Relaxed structures from a DFT study of these cases:
- a 2-atom Sb cluster on Cu(100)
- a single Sb adatom on Cu(100)
- a 3-atom Sb cluster on Cu(100)
- a 4-atom Sb cluster on Cu(100)

They can include metastable forms and reference structures, such as a clean host or a free molecule. Learned potentials proposed many of the starting structures, and made any amorphous part.

A slab (Cu80Sb3), relaxed in RPBE with the first 32 atoms held:
83
Lattice="10.3891 0 0 0 10.3891 0 0 0 26.409" pbc="T T F"
Cu 0 0 2.063
Cu 2.598 0 2.063
Cu 5.194 0 2.063
Cu 7.792 0 2.063
Cu 0 2.598 2.063
Cu 2.598 2.598 2.063
Cu 5.194 2.598 2.063
Cu 7.792 2.598 2.063
Cu 0 5.194 2.063
Cu 2.598 5.194 2.063
Cu 5.194 5.194 2.063
Cu 7.792 5.194 2.063
Cu 0 7.792 2.063
Cu 2.598 7.792 2.063
Cu 5.194 7.792 2.063
Cu 7.792 7.792 2.063
Cu 1.299 1.299 3.9
Cu 3.896 1.299 3.9
Cu 6.493 1.299 3.9
Cu 9.091 1.299 3.9
Cu 1.299 3.896 3.9
Cu 3.896 3.896 3.9
Cu 6.493 3.896 3.9
Cu 9.091 3.896 3.9
Cu 1.299 6.493 3.9
Cu 3.896 6.493 3.9
Cu 6.493 6.493 3.9
Cu 9.091 6.493 3.9
Cu 1.299 9.091 3.9
Cu 3.896 9.091 3.9
Cu 6.493 9.091 3.9
Cu 9.091 9.091 3.9
Cu 2.602 0.002 5.732
Cu 7.791 0.002 5.741
Cu 10.388 0.006 5.733
Cu 0.001 2.596 5.728
Cu 2.591 2.595 5.724
Cu 5.197 2.596 5.744
Cu 7.788 2.595 5.744
Cu 2.599 5.193 5.73
Cu 5.197 5.194 5.74
Cu 7.79 5.194 5.747
Cu 10.386 5.194 5.738
Cu 2.602 7.794 5.731
Cu 5.196 7.793 5.729
Cu 7.793 7.792 5.738
Cu 10.387 7.791 5.742
Cu 5.197 10.387 5.738
Cu 1.299 1.296 7.556
Cu 3.911 1.308 7.58
Cu 6.485 1.305 7.588
Cu 9.067 1.313 7.582
Cu 1.284 3.913 7.561
Cu 3.904 3.877 7.57
Cu 6.498 3.884 7.59
Cu 9.075 3.891 7.588
Cu 1.296 6.499 7.569
Cu 3.905 6.481 7.562
Cu 6.501 6.489 7.578
Cu 9.09 6.486 7.572
Cu 1.293 9.082 7.567
Cu 3.909 9.105 7.57
Cu 6.51 9.091 7.583
Cu 9.088 9.096 7.577
Cu 0.012 0.018 9.337
Cu 2.585 0.003 9.333
Cu 0.02 2.589 9.325
Cu 2.557 2.605 9.328
Cu 2.602 5.19 9.332
Cu 2.621 7.793 9.33
Cu 5.192 7.787 9.324
Cu 0.053 5.171 9.412
Cu 5.141 5.203 9.383
Cu 7.789 5.184 9.411
Cu 0.043 7.834 9.403
Cu 7.78 7.82 9.413
Cu 5.16 10.357 9.406
Cu 7.836 10.377 9.405
Cu 5.106 2.592 9.474
Cu 7.84 2.59 9.478
Sb 9.142 6.513 11.239
Sb 6.495 1.131 11.347
Sb 6.405 4.07 11.386

A slab (Cu80Sb3), relaxed in PBEsol with the first 32 atoms held:
83
Lattice="10.08 0 0 0 10.08 0 0 0 25.623" pbc="T T F"
Cu 0 0 2.002
Cu 2.52 0 2.002
Cu 5.04 0 2.002
Cu 7.56 0 2.002
Cu 0 2.52 2.002
Cu 2.52 2.52 2.002
Cu 5.04 2.52 2.002
Cu 7.56 2.52 2.002
Cu 0 5.04 2.002
Cu 2.52 5.04 2.002
Cu 5.04 5.04 2.002
Cu 7.56 5.04 2.002
Cu 0 7.56 2.002
Cu 2.52 7.56 2.002
Cu 5.04 7.56 2.002
Cu 7.56 7.56 2.002
Cu 1.26 1.26 3.783
Cu 3.78 1.26 3.783
Cu 6.3 1.26 3.783
Cu 8.82 1.26 3.783
Cu 1.26 3.78 3.783
Cu 3.78 3.78 3.783
Cu 6.3 3.78 3.783
Cu 8.82 3.78 3.783
Cu 1.26 6.3 3.783
Cu 3.78 6.3 3.783
Cu 6.3 6.3 3.783
Cu 8.82 6.3 3.783
Cu 1.26 8.82 3.783
Cu 3.78 8.82 3.783
Cu 6.3 8.82 3.783
Cu 8.82 8.82 3.783
Cu -0.001 0.006 5.564
Cu 2.524 0.003 5.564
Cu 5.042 -0.001 5.569
Cu 7.559 0.002 5.571
Cu 0.001 2.518 5.56
Cu 2.515 2.518 5.557
Cu 5.042 2.518 5.575
Cu 7.556 2.518 5.575
Cu 2.521 5.039 5.561
Cu 5.041 5.04 5.57
Cu 7.558 5.039 5.576
Cu 10.077 5.039 5.568
Cu 0 7.559 5.571
Cu 2.523 7.562 5.562
Cu 5.04 7.562 5.56
Cu 7.561 7.56 5.567
Cu 1.261 1.258 7.338
Cu 1.25 3.793 7.339
Cu 3.785 3.764 7.347
Cu 1.259 6.305 7.347
Cu 3.784 6.292 7.338
Cu 6.305 6.299 7.349
Cu 8.822 6.296 7.349
Cu 1.256 8.814 7.345
Cu 3.789 8.83 7.346
Cu 8.821 8.823 7.349
Cu 3.792 1.268 7.358
Cu 6.293 1.265 7.37
Cu 8.801 1.272 7.358
Cu 6.301 3.768 7.366
Cu 8.809 3.774 7.359
Cu 6.313 8.822 7.354
Cu 0.012 0.015 9.072
Cu 2.509 0.002 9.066
Cu 0.017 2.512 9.062
Cu 2.486 2.528 9.065
Cu 0.051 5.015 9.13
Cu 2.523 5.036 9.069
Cu 7.557 5.035 9.112
Cu 4.986 5.057 9.103
Cu 0.041 7.599 9.125
Cu 2.54 7.561 9.064
Cu 5.038 7.555 9.059
Cu 7.544 7.589 9.13
Cu 5.005 10.044 9.124
Cu 7.607 10.06 9.124
Cu 4.962 2.519 9.194
Cu 7.605 2.514 9.195
Sb 8.86 6.313 10.933
Sb 6.306 1.077 11.026
Sb 6.224 3.985 11.067

A slab (Cu80Sb4), relaxed in r2SCAN+rVV10 with the first 32 atoms held:
84
Lattice="10.0709 0 0 0 10.0709 0 0 0 25.6" pbc="T T F"
Cu 0 0 2
Cu 2.518 0 2
Cu 5.035 0 2
Cu 7.553 0 2
Cu 0 2.518 2
Cu 2.518 2.518 2
Cu 5.035 2.518 2
Cu 7.553 2.518 2
Cu 0 5.035 2
Cu 2.518 5.035 2
Cu 5.035 5.035 2
Cu 7.553 5.035 2
Cu 0 7.553 2
Cu 2.518 7.553 2
Cu 5.035 7.553 2
Cu 7.553 7.553 2
Cu 1.259 1.259 3.78
Cu 3.777 1.259 3.78
Cu 6.294 1.259 3.78
Cu 8.812 1.259 3.78
Cu 1.259 3.777 3.78
Cu 3.777 3.777 3.78
Cu 6.294 3.777 3.78
Cu 8.812 3.777 3.78
Cu 1.259 6.294 3.78
Cu 3.777 6.294 3.78
Cu 6.294 6.294 3.78
Cu 8.812 6.294 3.78
Cu 1.259 8.812 3.78
Cu 3.777 8.812 3.78
Cu 6.294 8.812 3.78
Cu 8.812 8.812 3.78
Cu 2.518 0 5.556
Cu 7.553 0.003 5.568
Cu 10.069 0.012 5.555
Cu 2.506 2.52 5.555
Cu 5.04 2.517 5.574
Cu 7.551 2.521 5.573
Cu 10.069 2.52 5.555
Cu 2.515 5.035 5.569
Cu 5.04 5.031 5.566
Cu 7.554 5.035 5.574
Cu 10.068 5.038 5.573
Cu 0.001 7.548 5.573
Cu 2.52 7.55 5.564
Cu 7.558 7.548 5.565
Cu 5.038 7.55 5.553
Cu 5.039 10.069 5.565
Cu 1.258 1.26 7.323
Cu 3.785 1.264 7.343
Cu 8.787 1.282 7.349
Cu 1.236 3.802 7.349
Cu 3.775 3.761 7.343
Cu 3.779 6.281 7.337
Cu 6.306 6.283 7.345
Cu 1.254 8.804 7.343
Cu 3.778 8.811 7.332
Cu 6.308 8.81 7.337
Cu 8.828 8.814 7.343
Cu 6.285 1.263 7.369
Cu 6.303 3.762 7.368
Cu 8.804 3.785 7.376
Cu 1.254 6.303 7.369
Cu 8.827 6.285 7.368
Cu 0.009 0.046 9.062
Cu 2.503 0.014 9.062
Cu 0.012 2.506 9.064
Cu 2.471 2.509 9.062
Cu 2.54 4.985 9.11
Cu 5.002 5.044 9.092
Cu 5.054 7.535 9.051
Cu 2.574 7.598 9.106
Cu 7.545 7.587 9.092
Cu 4.991 10.014 9.106
Cu 7.604 10.049 9.11
Cu 4.941 2.499 9.182
Cu 7.596 2.509 9.209
Cu 0.009 4.993 9.209
Cu 7.558 5.031 9.158
Cu 0.019 7.648 9.182
Sb 6.281 1.026 11.032
Sb 1.492 6.308 11.032
Sb 6.163 3.924 11.082
Sb 8.665 6.426 11.083

A slab (Cu80Sb4), relaxed in r2SCAN+rVV10 with the first 32 atoms held:
84
Lattice="10.0709 0 0 0 10.0709 0 0 0 25.6" pbc="T T F"
Cu 0 0 2
Cu 2.518 0 2
Cu 5.035 0 2
Cu 7.553 0 2
Cu 0 2.518 2
Cu 2.518 2.518 2
Cu 5.035 2.518 2
Cu 7.553 2.518 2
Cu 0 5.035 2
Cu 2.518 5.035 2
Cu 5.035 5.035 2
Cu 7.553 5.035 2
Cu 0 7.553 2
Cu 2.518 7.553 2
Cu 5.035 7.553 2
Cu 7.553 7.553 2
Cu 1.259 1.259 3.78
Cu 3.777 1.259 3.78
Cu 6.294 1.259 3.78
Cu 8.812 1.259 3.78
Cu 1.259 3.777 3.78
Cu 3.777 3.777 3.78
Cu 6.294 3.777 3.78
Cu 8.812 3.777 3.78
Cu 1.259 6.294 3.78
Cu 3.777 6.294 3.78
Cu 6.294 6.294 3.78
Cu 8.812 6.294 3.78
Cu 1.259 8.812 3.78
Cu 3.777 8.812 3.78
Cu 6.294 8.812 3.78
Cu 8.812 8.812 3.78
Cu 2.518 0 5.565
Cu 0.006 2.518 5.564
Cu 2.518 2.518 5.558
Cu 5.029 2.518 5.565
Cu 7.553 2.518 5.557
Cu 0.004 5.04 5.568
Cu 2.518 5.036 5.565
Cu 5.031 5.04 5.568
Cu 7.553 5.042 5.565
Cu 0.001 7.553 5.565
Cu 2.518 7.553 5.564
Cu 5.035 7.553 5.565
Cu 7.553 7.553 5.558
Cu 0.004 10.067 5.568
Cu 5.031 10.067 5.568
Cu 7.553 10.065 5.564
Cu 1.268 1.242 7.347
Cu 3.768 1.242 7.348
Cu 6.292 1.257 7.339
Cu 8.814 1.257 7.339
Cu 1.268 3.794 7.348
Cu 3.768 3.794 7.348
Cu 6.292 3.779 7.34
Cu 8.814 3.779 7.34
Cu 6.277 6.303 7.348
Cu 8.83 6.303 7.348
Cu 6.277 8.803 7.348
Cu 8.829 8.803 7.347
Cu 1.278 6.313 7.362
Cu 3.758 6.313 7.363
Cu 1.278 8.793 7.362
Cu 3.758 8.793 7.362
Cu 5.072 0.036 9.099
Cu 10.035 0.036 9.098
Cu 0.009 2.518 9.066
Cu 2.518 2.517 9.069
Cu 5.027 2.518 9.066
Cu 7.553 2.518 9.061
Cu 5.072 5 9.099
Cu 7.553 5.044 9.066
Cu 10.035 5 9.099
Cu 7.553 7.553 9.069
Cu 7.553 10.062 9.065
Cu 2.518 0.028 9.168
Cu 2.518 5.007 9.169
Cu 5.064 7.553 9.169
Cu 10.043 7.554 9.169
Cu 2.518 7.553 9.274
Sb 1.013 6.05 11.17
Sb 4.022 6.05 11.17
Sb 1.013 9.059 11.17
Sb 4.022 9.059 11.17

A slab (Cu80Sb4), relaxed in r2SCAN+rVV10 with the first 32 atoms held:
84
Lattice="10.0709 0 0 0 10.0709 0 0 0 25.6" pbc="T T F"
Cu 0 0 2
Cu 2.518 0 2
Cu 5.035 0 2
Cu 7.553 0 2
Cu 0 2.518 2
Cu 2.518 2.518 2
Cu 5.035 2.518 2
Cu 7.553 2.518 2
Cu 0 5.035 2
Cu 2.518 5.035 2
Cu 5.035 5.035 2
Cu 7.553 5.035 2
Cu 0 7.553 2
Cu 2.518 7.553 2
Cu 5.035 7.553 2
Cu 7.553 7.553 2
Cu 1.259 1.259 3.78
Cu 3.777 1.259 3.78
Cu 6.294 1.259 3.78
Cu 8.812 1.259 3.78
Cu 1.259 3.777 3.78
Cu 3.777 3.777 3.78
Cu 6.294 3.777 3.78
Cu 8.812 3.777 3.78
Cu 1.259 6.294 3.78
Cu 3.777 6.294 3.78
Cu 6.294 6.294 3.78
Cu 8.812 6.294 3.78
Cu 1.259 8.812 3.78
Cu 3.777 8.812 3.78
Cu 6.294 8.812 3.78
Cu 8.812 8.812 3.78
Cu 0 0.001 5.565
Cu 2.514 0.004 5.567
Cu 5.036 0.006 5.565
Cu 7.558 0.005 5.568
Cu 0 2.518 5.563
Cu 2.517 2.518 5.565
Cu 5.036 2.518 5.558
Cu 7.554 2.518 5.565
Cu 0 5.035 5.566
Cu 2.514 5.031 5.568
Cu 5.035 5.029 5.565
Cu 7.557 5.031 5.567
Cu 0 7.553 5.558
Cu 2.511 7.553 5.564
Cu 5.035 7.553 5.557
Cu 7.559 7.553 5.564
Cu 3.76 1.267 7.347
Cu 6.313 1.268 7.348
Cu 3.759 3.768 7.347
Cu 6.312 3.768 7.348
Cu 1.25 6.277 7.347
Cu 3.774 6.292 7.34
Cu 6.296 6.292 7.339
Cu 8.82 6.277 7.347
Cu 1.25 8.829 7.347
Cu 3.774 8.814 7.34
Cu 6.296 8.814 7.339
Cu 8.821 8.83 7.347
Cu 1.24 1.278 7.362
Cu 8.832 1.278 7.363
Cu 1.24 3.757 7.361
Cu 8.831 3.757 7.363
Cu 5.035 0.01 9.065
Cu 5.036 2.519 9.068
Cu 5.034 5.027 9.065
Cu 2.552 5.07 9.1
Cu 7.515 5.071 9.099
Cu -0.001 7.553 9.068
Cu 2.509 7.553 9.066
Cu 5.035 7.554 9.061
Cu 7.562 7.553 9.065
Cu 2.554 10.034 9.099
Cu 7.517 10.035 9.099
Cu 2.547 2.517 9.166
Cu 7.527 2.518 9.168
Cu -0.001 5.064 9.167
Cu 0.001 10.042 9.167
Cu 0.004 2.519 9.277
Sb 1.504 1.013 11.169
Sb 8.569 1.015 11.169
Sb 1.504 4.023 11.172
Sb 8.566 4.024 11.171

A slab (Cu80Sb4), relaxed in RPBE with the first 32 atoms held:
84
Lattice="10.3891 0 0 0 10.3891 0 0 0 26.409" pbc="T T F"
Cu 0 0 2.063
Cu 2.598 0 2.063
Cu 5.194 0 2.063
Cu 7.792 0 2.063
Cu 0 2.598 2.063
Cu 2.598 2.598 2.063
Cu 5.194 2.598 2.063
Cu 7.792 2.598 2.063
Cu 0 5.194 2.063
Cu 2.598 5.194 2.063
Cu 5.194 5.194 2.063
Cu 7.792 5.194 2.063
Cu 0 7.792 2.063
Cu 2.598 7.792 2.063
Cu 5.194 7.792 2.063
Cu 7.792 7.792 2.063
Cu 1.299 1.299 3.9
Cu 3.896 1.299 3.9
Cu 6.493 1.299 3.9
Cu 9.091 1.299 3.9
Cu 1.299 3.896 3.9
Cu 3.896 3.896 3.9
Cu 6.493 3.896 3.9
Cu 9.091 3.896 3.9
Cu 1.299 6.493 3.9
Cu 3.896 6.493 3.9
Cu 6.493 6.493 3.9
Cu 9.091 6.493 3.9
Cu 1.299 9.091 3.9
Cu 3.896 9.091 3.9
Cu 6.493 9.091 3.9
Cu 9.091 9.091 3.9
Cu 7.791 0.001 5.739
Cu 10.386 0.01 5.725
Cu 2.587 2.6 5.725
Cu 5.199 2.598 5.746
Cu 7.789 2.601 5.743
Cu 10.387 2.599 5.724
Cu 2.597 5.196 5.739
Cu 5.199 5.191 5.738
Cu 7.792 5.195 5.745
Cu 10.386 5.197 5.743
Cu -0.001 7.788 5.745
Cu 2.602 7.789 5.737
Cu 5.197 7.79 5.726
Cu 7.795 7.788 5.737
Cu 2.599 10.388 5.727
Cu 5.198 10.385 5.738
Cu 1.299 1.298 7.537
Cu 3.91 1.307 7.567
Cu 6.483 1.306 7.589
Cu 9.059 1.321 7.57
Cu 1.276 3.928 7.57
Cu 3.896 3.884 7.572
Cu 6.505 3.88 7.591
Cu 9.082 3.905 7.6
Cu 1.292 6.504 7.589
Cu 3.897 6.476 7.567
Cu 6.507 6.479 7.573
Cu 9.106 6.481 7.591
Cu 1.291 9.077 7.567
Cu 3.896 9.091 7.561
Cu 6.51 9.09 7.567
Cu 9.103 9.091 7.572
Cu 2.58 0.017 9.321
Cu 0.009 0.05 9.318
Cu 0.018 2.58 9.317
Cu 2.547 2.588 9.319
Cu 5.21 7.776 9.31
Cu 2.616 5.145 9.391
Cu 5.164 5.2 9.373
Cu 7.803 5.184 9.438
Cu 2.647 7.837 9.387
Cu 7.787 7.823 9.373
Cu 5.15 10.34 9.387
Cu 7.842 10.371 9.39
Cu 5.09 2.58 9.467
Cu 7.846 2.586 9.488
Cu 0.011 5.141 9.488
Cu 0.017 7.896 9.467
Sb 6.483 1.091 11.337
Sb 1.506 6.503 11.337
Sb 6.376 4.024 11.383
Sb 8.963 6.61 11.383

A slab (Cu80Sb4), relaxed in PBEsol with the first 32 atoms held:
84
Lattice="10.08 0 0 0 10.08 0 0 0 25.623" pbc="T T F"
Cu 0 0 2.002
Cu 2.52 0 2.002
Cu 5.04 0 2.002
Cu 7.56 0 2.002
Cu 0 2.52 2.002
Cu 2.52 2.52 2.002
Cu 5.04 2.52 2.002
Cu 7.56 2.52 2.002
Cu 0 5.04 2.002
Cu 2.52 5.04 2.002
Cu 5.04 5.04 2.002
Cu 7.56 5.04 2.002
Cu 0 7.56 2.002
Cu 2.52 7.56 2.002
Cu 5.04 7.56 2.002
Cu 7.56 7.56 2.002
Cu 1.26 1.26 3.783
Cu 3.78 1.26 3.783
Cu 6.3 1.26 3.783
Cu 8.82 1.26 3.783
Cu 1.26 3.78 3.783
Cu 3.78 3.78 3.783
Cu 6.3 3.78 3.783
Cu 8.82 3.78 3.783
Cu 1.26 6.3 3.783
Cu 3.78 6.3 3.783
Cu 6.3 6.3 3.783
Cu 8.82 6.3 3.783
Cu 1.26 8.82 3.783
Cu 3.78 8.82 3.783
Cu 6.3 8.82 3.783
Cu 8.82 8.82 3.783
Cu 2.521 -0.001 5.56
Cu 5.043 -0.001 5.568
Cu 7.559 0.002 5.57
Cu 10.078 0.009 5.558
Cu 0 2.521 5.556
Cu 2.511 2.522 5.558
Cu 5.045 2.519 5.575
Cu 7.557 2.522 5.573
Cu 2.518 5.041 5.57
Cu 5.043 5.037 5.567
Cu 7.56 5.04 5.575
Cu 10.079 5.043 5.574
Cu 0.002 7.555 5.574
Cu 2.521 7.557 5.568
Cu 5.041 7.559 5.556
Cu 7.563 7.557 5.566
Cu 1.261 1.259 7.322
Cu 3.791 1.267 7.346
Cu 8.796 1.278 7.348
Cu 1.242 3.804 7.348
Cu 3.781 3.767 7.345
Cu 3.779 6.289 7.34
Cu 6.308 6.292 7.341
Cu 1.253 8.809 7.346
Cu 3.78 8.82 7.334
Cu 6.312 8.822 7.34
Cu 8.833 8.819 7.345
Cu 6.292 1.266 7.373
Cu 6.306 3.765 7.365
Cu 8.816 3.784 7.366
Cu 1.254 6.308 7.373
Cu 8.835 6.294 7.365
Cu 0.01 0.041 9.059
Cu 2.505 0.015 9.059
Cu 0.017 2.503 9.058
Cu 2.479 2.51 9.06
Cu 2.545 4.987 9.113
Cu 7.565 5.035 9.126
Cu 5.006 5.057 9.097
Cu 5.053 7.547 9.051
Cu 2.572 7.605 9.109
Cu 7.543 7.594 9.097
Cu 4.995 10.028 9.109
Cu 7.614 10.055 9.113
Cu 4.95 2.51 9.185
Cu 7.611 2.513 9.201
Cu 0.007 4.989 9.201
Cu 0.01 7.65 9.185
Sb 6.295 1.049 11.014
Sb 1.47 6.305 11.014
Sb 6.207 3.946 11.067
Sb 8.654 6.393 11.067
